Computed values

Crystal; Symmetry; System; Method; Minimum B–Al interatomic distance in charge state +1 [angstrom]; Minimum B–Al interatomic distance in charge state 0 [angstrom]; Minimum B–As interatomic distance in charge state -1 [angstrom]
Al4Sb3As; P-43m; interstitial B, an ordered alloy; r2SCAN+rVV10; 2.01; 2.05; 1.98